Simulation summary

crystal & case & method & remark & result \\
\hline
OH-terminated a-MoO$_{3}$ (4.1 OH/nm²) as a model for molybdenum native oxide & reaction Ru(EtCp)2 → C14H17Ru* + H* (by C-H scission; Ru(EtCp)2 = bis(ethylcyclopentadienyl)ruthenium) at a full inhibitor layer of (dimethylamino)trimethylsilane (bound by SiMe3(NMe2) + H* → SiC3H9* + C2H7N; 2.7 per nm²), less one molecule per cell,, simulation cell cross-section 1.46 nm² & rev-vdW-DF2//r2SCAN+rVV10 & not checked against measurements; a lower path may exist; a surface atom is drawn up, over an unknown barrier; from a constrained structure, not a true saddle; one patch of a glass that a learned potential made & transition-state level, with the zero of energy at the separated reactants 0.22 eV; activation barrier from the adsorbed state 1.29 eV; shift of the transition-state energy by the inhibitor, inhibited less uninhibited surface, each at its best site -0.03 eV \\
hydroxylated monoclinic ZrO2(-111), with 4.5 bridging OH per nm² & reaction Si(nPr)(OMe)3 → Si(nPr)(OMe)2* + OMe* (with one of the surface's OH pulled off it and onto the Si; Si(nPr)(OMe)3 = trimethoxy(propyl)silane), 1.33 nm² cell & r2SCAN+rVV10 & this method missed its lab check on barriers; a higher saddle may lie on the way & transition-state level, with the zero of energy at the separated reactants -1.63 eV \\
amorphous Al$_{2}$O$_{3}$ surface with an OH density of 7.2 nm⁻² & reaction O-H* + SiCl4 → O-SiCl3* + HCl, simulation cell cross-section 1.11 nm² & optB88-vdW//r2SCAN+rVV10 & r2SCAN+rVV10 missed its lab check on barriers; a lower path may exist; an adduct forms first, over the path's highest saddle; one patch of a glass that a learned potential made; other bonds change too; the slab has a lower form & transition-state energy (relative to the separated reactants, after an earlier step) -0.70 eV \\
hexagonal La$_{2}$O$_{3}$(0001) surface with a hydroxyl density of 10.0 OH/nm² & reaction Ru(tmm)(CO)3 → Ru(tmm)(CO)2* + CO (Ru(tmm)(CO)3 = tricarbonyl(trimethylenemethane)ruthenium) at a full inhibitor layer of aniline (bound by aniline + OH* → C6H6N* + H2O; 3.3 per nm²), simulation cell cross-section 1.20 nm² & r2SCAN+rVV10 & not checked against measurements; from a constrained structure, not a true saddle; the slab has a lower form; the surface has many forms, and lower ones may exist & transition-state level, with the zero of energy at the separated reactants 3.13 eV; activation barrier from the adsorbed state 3.84 eV; shift of the transition-state energy by the inhibitor, inhibited less uninhibited surface, each at its best site 2.33 eV \\
clean copper (111) surface & reaction AlCl3 → AlCl2* + Cl* at a full inhibitor layer of aniline (bound by aniline → C6H6N* + ½ H2; 5.4 per nm²), simulation cell cross-section 1.48 nm² & r2SCAN+rVV10 & not checked against measurements; an inhibitor lifts off the surface, over an unknown barrier; includes a rearrangement of the surface; the top may be a constrained point on the way into the layer & transition-state level, with the zero of energy at the separated reactants 0.02 eV; shift of the transition-state energy by the inhibitor, inhibited less uninhibited surface, each at its best site 1.45 eV \\
w-CoO(0001) with a bridging OH density of 5.7 × 10¹⁴ cm⁻² (Co native oxide model) & reaction MoO2Cl2 → MoO2Cl* + Cl* at a full inhibitor layer of aniline (bound by aniline + OH* → C6H6N* + H2O; 3.6 per nm²), simulation cell cross-section 1.40 nm² & optB88-vdW//r2SCAN+rVV10 & not checked against measurements; a higher saddle may lie on the way; from a constrained structure, not a true saddle; this method nearly closes the oxide's gap & transition-state level, with the zero of energy at the separated reactants -1.88 eV; activation barrier from the adsorbed state 0.21 eV; shift of the transition-state energy by the inhibitor, inhibited less uninhibited surface, each at its best site 0.39 eV \\
Ge(100)-(2×1) with H-Ge-Ge-H surface dimers (one H per dimer atom) & reaction Ge-H* + MoOCl4 → Ge-Cl* + MoHOCl3, simulation cell cross-section 1.28 nm² & rev-vdW-DF2//r2SCAN+rVV10 & r2SCAN+rVV10 missed its lab check on barriers & transition-state level, with the zero of energy at the separated reactants -0.14 eV \\
amorphous Si3N4 with 4.3 NH2 and 4.3 NH per nm² & reaction N-H* + HfCl4 → N-HfCl3* + HCl at a full inhibitor layer of pinacolborane (bound by HBpin + H* → BC6H12O2* + H2; 1.7 per nm²), less one molecule per cell,, 1.16 nm² cell & ωB97M-V//r2SCAN+rVV10 & not checked against measurements; its edge-sharing tetrahedra may be unusually reactive; one patch of a glass that a learned potential made; the slab has a lower form & transition-state level, with the zero of energy at the separated reactants -1.29 eV; activation barrier from the adsorbed state 0.92 eV; shift of the transition-state energy by the inhibitor, inhibited less uninhibited surface, each at its best site 0.03 eV; adsorbed-product state energy with respect to the isolated reactants -1.44 eV; reaction energy including product desorption, relative to the separated reactants -0.98 eV \\
clean ruthenium (0001) surface & reaction [C8H18O3P]H* + Ru(EtCp)2 → [C8H18O3P]Ru(EtCp)* + EtCpH (Ru(EtCp)2 = bis(ethylcyclopentadienyl)ruthenium) at a full inhibitor layer of octylphosphonic acid (bound by OctPO3H2 → PC8H18O3* + ½ H2; 5.7 per nm²), simulation cell cross-section 1.57 nm² & rev-vdW-DF2//r2SCAN+rVV10 & not checked against measurements; a lower path may exist; an inhibitor lifts off the surface, over an unknown barrier; from a constrained structure, not a true saddle & transition-state level, with the zero of energy at the separated reactants 11.82 eV; activation barrier from the adsorbed state 12.27 eV \\
amorphous HfO$_{2}$ surface with an OH density of 6.7 nm⁻² & reaction HfCl4 → HfCl3* + Cl* at a full inhibitor layer of 1,2-ethanedithiol (bound by ethanedithiol + OH* → C2H5S2* + H2O; 3.3 per nm²), simulation cell cross-section 1.19 nm² & r2SCAN+rVV10 & not checked against measurements; one patch of a glass that a learned potential made & transition-state level, with the zero of energy at the separated reactants -0.18 eV; activation barrier from the adsorbed state 0.96 eV; shift of the transition-state energy by the inhibitor, inhibited less uninhibited surface, each at its best site 2.09 eV; adsorbed-product state energy with respect to the isolated reactants -0.59 eV \\
clean tungsten (110) surface & reaction [C8H18O3P]H* + MoCl5 → [C8H18O3P]MoCl4* + HCl at a full inhibitor layer of octylphosphonic acid (bound by OctPO3H2 → PC8H18O3* + ½ H2; 5.4 per nm²), simulation cell cross-section 1.48 nm² & rev-vdW-DF2//r2SCAN+rVV10 & not checked against measurements; from a constrained structure, not a true saddle & transition-state level, with the zero of energy at the separated reactants 2.25 eV \\
bare cubic TaN(100), distorted & reaction MoCl5 → MoCl4* + Cl* at a full inhibitor layer of butylphosphonic acid (bound by BuPO3H2 → PC4H10O3* + ½ H2; 5.2 per nm²), 1.54 nm² cell & rev-vdW-DF2//r2SCAN+rVV10 & not checked against measurements; a structure isn't fully relaxed; from a constrained structure, not a true saddle; the ideal slab's distortion is peculiar to this cell & transition-state level, with the zero of energy at the separated reactants 4.25 eV; shift of the transition-state energy by the inhibitor, inhibited less uninhibited surface, each at its best site 10.84 eV \\
bare Mo(110) & reaction [C4H9S]* + Al(iBu)3 → iBu* + [C4H9S]Al(iBu)2 (Al(iBu)3 = triisobutylaluminium) at a full inhibitor layer of butanethiol (bound by BuSH → C4H9S* + ½ H2; 5.9 per nm²), 1.54 nm² cell & rev-vdW-DF2//r2SCAN+rVV10 & not checked against measurements; an inhibitor lifts off the surface, over an unknown barrier; from a constrained structure, not a true saddle & transition-state level, with the zero of energy at the separated reactants 5.82 eV; activation barrier from the adsorbed state 6.44 eV \\
bare TiN(100) surface & reaction MoCl5 → MoCl4* + Cl* at a full inhibitor layer of iodoethane (bound by EtI → C2H5* + I*; 1.7 per nm²), less one molecule per cell,, simulation cell cross-section 1.78 nm² & rev-vdW-DF2//r2SCAN+rVV10 & not checked against measurements; an unconfirmed saddle; its electronic state is in doubt; the inhibitors move aside, over an unknown barrier & transition-state level, with the zero of energy at the separated reactants -4.43 eV; activation barrier from the adsorbed state 1.00 eV; shift of the transition-state energy by the inhibitor, inhibited less uninhibited surface, each at its best site 0.39 eV \\
amorphous SiO$_{2}$ surface with an OH density of 4.1 nm⁻² & reaction O-H* + AlH3(NMe3) → O-AlH2(NMe3)* + H2 (AlH3(NMe3) = trihydrido(trimethylamine)aluminium) at a full inhibitor layer of (dimethylamino)trimethylsilane (bound by SiMe3(NMe2) + H* → SiC3H9* + C2H7N; 2.8 per nm²), simulation cell cross-section 1.45 nm² & optB88-vdW//r2SCAN+rVV10 & not checked against measurements; one patch of a glass that a learned potential made; the slab has a lower form & transition-state level, with the zero of energy at the separated reactants 0.61 eV; activation barrier from the adsorbed state 1.21 eV; shift of the transition-state energy by the inhibitor, inhibited less uninhibited surface, each at its best site 1.51 eV; adsorbed-product state energy with respect to the isolated reactants -0.99 eV; reaction energy including product desorption, relative to the separated reactants -0.85 eV \\
clean platinum (111) surface & reaction Ru(tmm)(CO)3 → C7H5O3Ru* + H* (by C-H scission; Ru(tmm)(CO)3 = tricarbonyl(trimethylenemethane)ruthenium) at a full inhibitor layer of acetic acid (bound by AcOH → C2H3O2* + ½ H2; 7.2 per nm²), simulation cell cross-section 1.67 nm² & r2SCAN+rVV10 & not checked against measurements; a structure isn't fully relaxed; an inhibitor lifts off the surface, over an unknown barrier; from a constrained structure, not a true saddle; includes a rearrangement of the surface; other bonds change too; the inhibitors move aside, over an unknown barrier & transition-state level, with the zero of energy at the separated reactants 3.47 eV; activation barrier from the adsorbed state 3.84 eV; shift of the transition-state energy by the inhibitor, inhibited less uninhibited surface, each at its best site 6.50 eV \\